{"compound": "a free-standing (010) film of 6 cation layers cut from monoclinic (P21/c) Hf0.5Zr0.5O2", "system": "Hf and Zr in alternate planes, with 2 H2O taken up on each face per 27 Å² cell", "method": "r2SCAN+rVV10", "remark": "not checked against measurements; sensitive to the arrangement of H; the k-mesh can miss a band edge", "ionisation energy (mean of both faces) [eV]": 6.08, "electron affinity (mean of both faces) [eV]": 1.68, "calculated band gap (counting any surface states) [eV]": 4.4}
{"compound": "free-standing (100) slab of polar orthorhombic (Pca21) ZrO2 with 6 cation layers", "system": "polar axis c, at +3% biaxial strain, bare", "method": "one-shot HSE06 on r2SCAN+rVV10 orbitals and geometries", "remark": "not checked against measurements; it may have no barrier to the lower form; only metastable; the k-mesh can miss a band edge", "ionisation energy (face with the higher vacuum level) [eV]": 8.10, "ionisation energy (face with the lower vacuum level) [eV]": 7.95, "electron affinity (face with the higher vacuum level) [eV]": 2.95, "electron affinity (face with the lower vacuum level) [eV]": 2.80, "calculated band gap (counting any surface states) [eV]": 5.2}
{"compound": "unsupported (111) nanosheet comprising 8 cationic layers of m-HfO2 (P21/c)", "system": "in-plane lattice relaxed, with areas as cut, bare", "method": "r2SCAN+rVV10", "remark": "the same calculation in HSE06 missed its lab check; the k-mesh can miss a band edge", "ionisation energy (from the bulk band edge, mean of both faces) [eV]": 7.38}
{"compound": "isolated TiO2(110) slab of 12 cation layers cleaved from bulk anatase (I41/amd)", "system": "with 1 H2O taken up on each face per 25 Å² cell", "method": "HSE06 on r2SCAN+rVV10 geometries", "remark": "not checked against measurements; sensitive to the arrangement of H; the k-mesh can miss a band edge", "ionisation energy (mean of both faces) [eV]": 8.59, "electron affinity (mean of both faces) [eV]": 4.70, "calculated band gap (counting any surface states) [eV]": 3.9}
{"compound": "freestanding (110)-oriented cubic fluorite CeO2 (Fm-3m) film 8 cation layers thick", "system": "with 1 × (O replaced by 2 Cl) on each face per 42 Å² cell", "method": "r2SCAN+rVV10", "remark": "not checked against measurements; the k-mesh can miss a band edge", "ionisation energy (mean of both faces) [eV]": 8.16, "electron affinity (mean of both faces) [eV]": 6.45, "calculated band gap (counting any surface states) [eV]": 1.7}
{"compound": "free-standing rock-salt (Fm-3m) MgO(110) slab with 9 cation layers", "system": "bare", "method": "one-shot HSE06 on r2SCAN+rVV10 orbitals and geometries", "remark": "not checked against measurements; the k-mesh can miss a band edge", "ionisation energy (mean of both faces) [eV]": 5.69, "electron affinity (mean of both faces) [eV]": 2.12, "calculated band gap (counting any surface states) [eV]": 3.6}
{"compound": "a free-standing (-201) film of 8 cation layers cut from β (C2/m) Ga2O3", "system": "indexed on a 12.2 × 3.0 × 5.8 Å cell, bare", "method": "one-shot HSE06 on r2SCAN+rVV10 orbitals and geometries", "remark": "this method missed its lab check; the k-mesh can miss a band edge", "ionisation energy (from the bulk band edge, mean of both faces) [eV]": 9.19}
{"compound": "free-standing wz-AlN(10-10) (bulk space group P6_3mc, thickness of 8 cation layers)", "system": "bare", "method": "one-shot HSE06 on r2SCAN+rVV10 orbitals and geometries", "remark": "not checked against measurements; the k-mesh can miss a band edge", "ionisation energy (mean of both faces) [eV]": 6.46, "electron affinity (mean of both faces) [eV]": 2.46, "calculated band gap (counting any surface states) [eV]": 4.0}